Calculated properties

* reaction Rh(MeCp)(chd)* + O* → Rh(cyclo[CH2CHCHCHCHCH])(MeCp)* + OH* on Rh(111) precovered with 7.6 O per nm², 1.57 nm² cell, chd: 1,3-cyclohexadiene: r²SCAN+rVV10//rev-vdW-DF2 (remark: the same calculation in rev-vdW-DF2 missed its lab check on clean surfaces' barriers; includes a transfer of charge that depends on the cell, and is probably overstated; the layer has a lower arrangement that the search missed; the layer rearranges into a higher form than its reference, and a lower one may exist; the search may have missed a lower arrangement of the layer; the slab's lower magnetic state isn't used) activation barrier from the separately adsorbed reactants 0.57 eV
* reaction Al(CH3CH(CH2)CH3)3* + Ni(tmeda)Cl2* → Al(CH3CH(CH2)CH3)3Cl* + Ni(tmeda)Cl* on Al-terminated NiAl(100), tmeda: tetramethylethylenediamine: rev-vdW-DF2 (remark: this method missed its lab check; only an estimate, as no saddle converged) activation barrier from the separately adsorbed reactants 1.44 eV
* Al(N(CH3)2)3* + ZrI4* → Al(N(CH3)2)3I* + ZrI3* on Al-terminated D0_23 ZrAl3(110): rev-vdW-DF2 (remark: this method missed its lab check; a lower path, on which other bonds change too, may exist) activation barrier from the separately adsorbed reactants 1.53 eV
* ALD surface step MoCl4* + H* → MoCl3* + HCl* on Mo(321) with 10.8 nm⁻² of preadsorbed H, 1.11 nm² cell: rev-vdW-DF2 (remark: this method missed its lab check on clean surfaces' barriers; an adsorbed state may be short-lived; it may split as it lands; the layer rearranges into a higher form than its reference, and a lower one may exist; only an estimate, as no saddle converged) activation barrier from the separately adsorbed reactants 2.05 eV
* surface step H2* + F* → HF* + H* on an Ru(0001) slab carrying 11.8 preadsorbed F atoms per nm², 1.02 nm² cell: r²SCAN+rVV10//rev-vdW-DF2 (remark: the same calculation in rev-vdW-DF2 missed its lab check on clean surfaces' barriers) activation barrier from the separately adsorbed reactants 0.33 eV
* reaction Hf(CH3O)(MeCp)2N* + H* → Hf(MeCp)2N* + CH3OH* on Hf/N-terminated HfN(100): RPBE//rev-vdW-DF2 (remark: a much lower path may exist) activation barrier from the separately adsorbed reactants 3.21 eV
* reaction Cu(hfac)(cod)* + H* → Cu(cod)* + Hhfac* on Al/Cu-terminated θ-CuAl2(101), Hhfac: hexafluoroacetylacetone (enol), cod: 1,5-cyclooctadiene, hfac: hexafluoroacetylacetonate: rev-vdW-DF2 (remark: this method missed its lab check; the saddle is only one stage's, and another may be higher; a lower path, on which other bonds change too, may exist; a much lower path may exist; DFT didn't follow the whole path) activation barrier from the separately adsorbed reactants 2.34 eV
* reaction Zr(CH3O)(MeCp)2(CH3)* + H* → Zr(MeCp)2(CH3)* + CH3OH* on Si-terminated ZrSi2(021) (axes c < a < b): r²SCAN+rVV10//rev-vdW-DF2 (remark: the same calculation in rev-vdW-DF2 missed its lab check; only an estimate, as no saddle converged) activation barrier from the separately adsorbed reactants 2.10 eV
* the reaction Ti(N(CH3)2)2Cl2* + H* → Ti(N(CH3)2)Cl2* + HN(CH3)2* on Si-terminated C54-TiSi2(111) precovered with 13.9 H per nm², 1.36 nm² cell: rev-vdW-DF2 (remark: this method missed its lab check on clean surfaces' barriers; the surface itself rearranges; the layer rearranges into a higher form than its reference, and a lower one may exist; may include a further rebuilding of the surface; the barrier may be too low, as DFT didn't follow the whole path; DFT didn't follow the whole path) activation barrier from the separately adsorbed reactants 1.47 eV
* reaction Pt(CH3)2(cod)* + O* → Pt(CH2)(CH3)(cod)* + OH* on Pt(111), cod: 1,5-cyclooctadiene: RPBE//rev-vdW-DF2 (remark: a lower path, on which other bonds change too, may exist; a much lower path may exist) activation barrier from the separately adsorbed reactants 1.35 eV
* ALD surface step Ir(CH2CHCH2)3* + O* → Ir(CH2CHCH2)2(CH2CCH2)* + OH* on Ir(111) with 7.4 nm⁻² of preadsorbed O, 1.61 nm² cell: rev-vdW-DF2 (remark: this method missed its lab check on clean surfaces' barriers; the barrier may be too low, as DFT didn't follow the whole path) activation barrier from the separately adsorbed reactants 0.55 eV
* WF6* + Si(CH3)3* → WF5* + SiF(CH3)3* on W(110): RPBE//rev-vdW-DF2 (remark: an adsorbed state has a lower form, perhaps behind a barrier; the path may rise further; a lower path, on which other bonds change too, may exist; only an estimate, as no saddle converged; further bonds break past the saddle) activation barrier from the separately adsorbed reactants 0.90 eV
* reaction Rh(acac)2* + H* → Rh(acac)* + Hacac* on Al/Rh-terminated RhAl(110), Hacac: acetylacetone (enol), acac: acetylacetonate: RPBE//rev-vdW-DF2 (remark: the saddle is only one stage's, and another may be higher; a lower path, on which other bonds change too, may exist; the barrier may be far too high, as the path may not begin at the reactant's lowest pose; DFT didn't follow the whole path) activation barrier from the separately adsorbed reactants 1.29 eV
* SiH4* + Br* → SiH3* + HBr* on NbSi2(10-12) (Si termination, precovered with 6.5 Br per nm²), 1.53 nm² cell: RPBE//rev-vdW-DF2 (remark: the surface itself rearranges; the barrier may be too high, as the path starts above the reactants' lowest state; the layer rearranges into a higher form than its reference, and a lower one may exist) activation barrier from the separately adsorbed reactants 2.63 eV, reverse activation barrier from the separately adsorbed products 2.13 eV
* reaction Si2H6* + Cl* → SiH3SiH2* + HCl* on Ni-terminated δ-Ni2Si(100) (axes b < a < c) precovered with 5.7 Cl per nm², 1.05 nm² cell: r²SCAN+rVV10//rev-vdW-DF2 (remark: the same calculation in rev-vdW-DF2 missed its lab check on clean surfaces' barriers; the layer rearranges into a higher form than its reference, and a lower one may exist; it may split as it lands) activation barrier from the separately adsorbed reactants 1.75 eV
* Si3H8* + F* → SiH3SiH2SiH2* + HF* on Mo3Si(110) (Si termination, precovered with 14.8 F per nm²), 1.35 nm² cell: RPBE//rev-vdW-DF2 (remark: the surface itself rearranges; the layer rearranges into a lower form than its reference; it may split as it lands; the layer has a lower arrangement that the search missed; the barrier may be too high, as the path starts above the reactants' lowest state; the layer rearranges into a higher form than its reference, and a lower one may exist; may include a further rebuilding of the surface) activation barrier from the separately adsorbed reactants 3.69 eV
* Me-amd* + CH3OH* → HMe-amd* + CH3O* on the Co(0001) surface, HMe-amd: N,N'-dimethylacetamidine, Me-amd: N,N'-dimethylacetamidinate: optB88-vdW//rev-vdW-DF2 (remark: the same calculation in rev-vdW-DF2 missed its lab check) activation barrier from the separately adsorbed reactants 0.13 eV
* surface reaction MoO2Br2* + H* → MoO2Br* + HBr* on an Mo/Si-terminated tetragonal MoSi2(110) slab: r²SCAN+rVV10//rev-vdW-DF2 (remark: the same calculation in rev-vdW-DF2 missed its lab check; the saddle is mainly another motion than the bond's breaking) activation barrier from the separately adsorbed reactants 1.60 eV
* the reaction MoO2Br2* + Si* → MoO2Br* + SiBr* on Si-terminated Mo5Si3(110): rev-vdW-DF2 (remark: this method missed its lab check) activation barrier from the separately adsorbed reactants 0.97 eV
* AlH3Cl + RuCl3 → RuHCl3 + AlH2Cl reaction with all species adsorbed on Al/Ru-terminated RuAl(110): optB88-vdW//rev-vdW-DF2 (remark: the same calculation in rev-vdW-DF2 missed its lab check; the path may rise further; only an estimate, as no saddle converged) activation barrier from the separately adsorbed reactants 0.06 eV
* CoH(PF3)4* + H* → Co(PF3)4* + H2* on Co/Si-terminated CoSi(100) with 10.2 H/nm² precoverage, 1.56 nm² cell: RPBE//rev-vdW-DF2 activation barrier from the separately adsorbed reactants 0.79 eV
* reaction Ti(CH3CH(CH3)O)* + H* → Ti* + CH3CH(CH3)OH* on Si/Ti-terminated Ti5Si3(0001): r²SCAN+rVV10//rev-vdW-DF2 (remark: the same calculation in rev-vdW-DF2 missed its lab check; run without spin, with rev-vdW-DF2's change with spin added; the program warned about an electronic state; the saddle is only one stage's, and another may be higher; DFT didn't follow the whole path) activation barrier from the separately adsorbed reactants 2.67 eV
* CH3N(C)CH2CH(CH3)O + O → CH3N(C)CH2C(CH3)O + OH reaction with all species adsorbed on Ni(111): optB88-vdW//rev-vdW-DF2 (remark: the same calculation in rev-vdW-DF2 missed its lab check) activation barrier from the separately adsorbed reactants 1.67 eV
* elementary reaction HfF4(ads) + SiI3(ads) → HfF3(ads) + SiFI3(ads) on the Si-terminated (210) surface of HfSi in the b < c < a setting: r²SCAN+rVV10//rev-vdW-DF2 (remark: the same calculation in rev-vdW-DF2 missed its lab check; an adsorbate has partly split; close to its periodic image, so may depend on the cell's size; a much lower path may exist; only an estimate, as no saddle converged; further bonds break past the saddle) activation barrier from the separately adsorbed reactants 2.53 eV